{"formula": "gas-phase reaction SiH3(NEtMe) → SiH2(NEtMe) + H", "xc": "a collision-limit estimate on PBE0-D3(BJ)", "remark": "not checked against measurements", "log10(k∞,max/s⁻¹) at 200 °C": -22.0, "log10(k∞,max/s⁻¹) at 300 °C": -15.2, "log10(k∞,max/s⁻¹) at 400 °C": -10.5}
{"formula": "gas-phase reaction Y(vinyl)3 → Y(vinyl)2 + vinyl", "xc": "a collision-limit estimate on PBE0-D3(BJ)", "remark": "not checked against measurements", "log10(k∞,max/s⁻¹) at 200 °C": -17.1, "log10(k∞,max/s⁻¹) at 300 °C": -10.7, "log10(k∞,max/s⁻¹) at 400 °C": -6.3}
{"formula": "gas-phase reaction SnCl3(NiPr2) → SnCl3 + NiPr2", "xc": "a collision-limit estimate on r²SCAN-D4//PBE0-D3(BJ)", "remark": "not checked against measurements", "log10(k∞,max/s⁻¹) at 200 °C": -3.5, "log10(k∞,max/s⁻¹) at 300 °C": 0.6, "log10(k∞,max/s⁻¹) at 400 °C": 3.5}
{"formula": "gas-phase reaction BF2Cl → BFCl + F", "xc": "a collision-limit estimate on PBE0-D3(BJ)", "remark": "not checked against measurements", "log10(k∞,max/s⁻¹) at 200 °C": -57.7, "log10(k∞,max/s⁻¹) at 300 °C": -44.6, "log10(k∞,max/s⁻¹) at 400 °C": -35.3}
{"formula": "the gas-phase reaction BiMe3 → BiMe2 + Me", "xc": "a collision-limit estimate on ωB97M-V//PBE0-D3(BJ)", "remark": "not checked against measurements", "log10(k∞,max/s⁻¹) at 200 °C": -5.2, "log10(k∞,max/s⁻¹) at 300 °C": -1.1, "log10(k∞,max/s⁻¹) at 400 °C": 1.7}
{"formula": "gas-phase reaction SbCl2(SH) → SbCl2 + SH", "xc": "a collision-limit estimate on ωB97M(2)//PBE0-D3(BJ)", "remark": "not checked against measurements", "log10(k∞,max/s⁻¹) at 200 °C": -10.7, "log10(k∞,max/s⁻¹) at 300 °C": -5.8, "log10(k∞,max/s⁻¹) at 400 °C": -2.4}
{"formula": "gas-phase reaction NbO(NMe2)3 → NbO(NMe2)2 + NMe2", "xc": "a collision-limit estimate on CCSD(T)//PBE0-D3(BJ)", "remark": "not checked against measurements", "log10(k∞,max/s⁻¹) at 200 °C": -18.8, "log10(k∞,max/s⁻¹) at 300 °C": -12.0, "log10(k∞,max/s⁻¹) at 400 °C": -7.3}
{"formula": "gas-phase reaction YCp3(NH2Me) → YCp3 + MeNH2", "xc": "a collision-limit estimate on PBE0-D3(BJ)", "remark": "not checked against measurements", "log10(k∞,max/s⁻¹) at 200 °C": 9.1, "log10(k∞,max/s⁻¹) at 300 °C": 10.6, "log10(k∞,max/s⁻¹) at 400 °C": 11.6}
{"formula": "the gas-phase reaction WO2F2 → WO2F + F", "xc": "a collision-limit estimate on ωB97M-V//PBE0-D3(BJ)", "remark": "not checked against measurements", "log10(k∞,max/s⁻¹) at 200 °C": -45.7, "log10(k∞,max/s⁻¹) at 300 °C": -34.6, "log10(k∞,max/s⁻¹) at 400 °C": -26.9}
{"formula": "gas-phase reaction Si(iPr)Cl3 → SiCl3 + iPr", "xc": "a collision-limit estimate on ωB97M(2)//PBE0-D3(BJ)", "remark": "not checked against measurements", "log10(k∞,max/s⁻¹) at 200 °C": -21.4, "log10(k∞,max/s⁻¹) at 300 °C": -14.2, "log10(k∞,max/s⁻¹) at 400 °C": -9.1}
{"formula": "the gas-phase reaction ZnH(SMe) → ZnH + SMe", "xc": "a collision-limit estimate on ωB97M-V//PBE0-D3(BJ)", "remark": "not checked against measurements", "log10(k∞,max/s⁻¹) at 200 °C": -19.1, "log10(k∞,max/s⁻¹) at 300 °C": -12.8, "log10(k∞,max/s⁻¹) at 400 °C": -8.4}
{"formula": "gas-phase reaction MgCl(OEt) → MgCl + OEt", "xc": "a collision-limit estimate on ωB97M-V//PBE0-D3(BJ)", "remark": "not checked against measurements", "log10(k∞,max/s⁻¹) at 200 °C": -24.8, "log10(k∞,max/s⁻¹) at 300 °C": -17.2, "log10(k∞,max/s⁻¹) at 400 °C": -11.9}
{"formula": "the gas-phase reaction Zr(NMe2)3(acac) → Zr(NMe2)2(acac) + NMe2", "case": "acac: acetylacetonato", "xc": "a collision-limit estimate on PBE0-D3(BJ)", "remark": "not checked against measurements", "log10(k∞,max/s⁻¹) at 200 °C": -10.4, "log10(k∞,max/s⁻¹) at 300 °C": -5.0, "log10(k∞,max/s⁻¹) at 400 °C": -1.3}
{"formula": "gas-phase reaction BH2(OiPr) → BH2 + OiPr", "xc": "a collision-limit estimate on ωB97M-V//PBE0-D3(BJ)", "remark": "not checked against measurements", "log10(k∞,max/s⁻¹) at 200 °C": -46.8, "log10(k∞,max/s⁻¹) at 300 °C": -35.3, "log10(k∞,max/s⁻¹) at 400 °C": -27.2}
{"formula": "gas-phase reaction LaCl2(NHtBu) → LaCl2 + NHtBu", "xc": "a collision-limit estimate on PBE0-D3(BJ)", "remark": "not checked against measurements", "log10(k∞,max/s⁻¹) at 200 °C": -23.4, "log10(k∞,max/s⁻¹) at 300 °C": -15.9, "log10(k∞,max/s⁻¹) at 400 °C": -10.7}
{"formula": "gas-phase reaction AlCl3(NHMe2) → AlCl3 + HNMe2", "xc": "a collision-limit estimate on PBE0-D3(BJ)", "remark": "not checked against measurements", "log10(k∞,max/s⁻¹) at 200 °C": -1.4, "log10(k∞,max/s⁻¹) at 300 °C": 2.0, "log10(k∞,max/s⁻¹) at 400 °C": 4.5}
{"formula": "gas-phase reaction As(OEt)3 → As(OEt)2 + OEt", "xc": "a collision-limit estimate on ωB97M-V//PBE0-D3(BJ)", "remark": "not checked against measurements", "log10(k∞,max/s⁻¹) at 200 °C": -14.8, "log10(k∞,max/s⁻¹) at 300 °C": -8.6, "log10(k∞,max/s⁻¹) at 400 °C": -4.2}
{"formula": "gas-phase reaction Rh(hfac)(C2H4)2 → Rh(hfac)(C2H4) + C2H4", "case": "hfac: hexafluoroacetylacetonato", "xc": "a collision-limit estimate on PBE0-D3(BJ)", "remark": "not checked against measurements", "log10(k∞,max/s⁻¹) at 200 °C": -0.5, "log10(k∞,max/s⁻¹) at 300 °C": 2.9, "log10(k∞,max/s⁻¹) at 400 °C": 5.3}
{"formula": "gas-phase reaction Cr(C2H4)(CO)5 → Cr(C2H4)(CO)4 + CO", "xc": "a collision-limit estimate on ωB97M-V//PBE0-D3(BJ)", "remark": "not checked against measurements", "log10(k∞,max/s⁻¹) at 200 °C": 4.2, "log10(k∞,max/s⁻¹) at 300 °C": 6.7, "log10(k∞,max/s⁻¹) at 400 °C": 8.4}
{"formula": "gas-phase reaction MgMe2 → MgMe + Me", "xc": "a collision-limit estimate on ωB97M(2)//PBE0-D3(BJ)", "remark": "not checked against measurements", "log10(k∞,max/s⁻¹) at 200 °C": -12.2, "log10(k∞,max/s⁻¹) at 300 °C": -7.1, "log10(k∞,max/s⁻¹) at 400 °C": -3.5}
{"formula": "gas-phase reaction ScCl2(NH2) → ScCl2 + NH2", "xc": "a collision-limit estimate on ωB97M-V//PBE0-D3(BJ)", "remark": "not checked against measurements", "log10(k∞,max/s⁻¹) at 200 °C": -28.2, "log10(k∞,max/s⁻¹) at 300 °C": -20.2, "log10(k∞,max/s⁻¹) at 400 °C": -14.6}
{"formula": "gas-phase reaction [Al(OiPr)3]2 → 2 Al(OiPr)3", "xc": "a collision-limit estimate on r²SCAN-D4//PBE0-D3(BJ)", "remark": "not checked against measurements", "log10(k∞,max/s⁻¹) at 200 °C": -11.1, "log10(k∞,max/s⁻¹) at 300 °C": -5.6, "log10(k∞,max/s⁻¹) at 400 °C": -1.8}
{"formula": "gas-phase reaction BMe2(NH2) → BMe2 + NH2", "xc": "a collision-limit estimate on ωB97M-V//PBE0-D3(BJ)", "remark": "not checked against measurements", "log10(k∞,max/s⁻¹) at 200 °C": -44.0, "log10(k∞,max/s⁻¹) at 300 °C": -33.0, "log10(k∞,max/s⁻¹) at 400 °C": -25.2}
{"formula": "gas-phase reaction Ir(EtCp)(C2H4)2 → Ir(C2H4)2 + EtCp", "xc": "a collision-limit estimate on ωB97M-V//PBE0-D3(BJ)", "remark": "not checked against measurements", "log10(k∞,max/s⁻¹) at 200 °C": -18.4, "log10(k∞,max/s⁻¹) at 300 °C": -11.6, "log10(k∞,max/s⁻¹) at 400 °C": -6.9}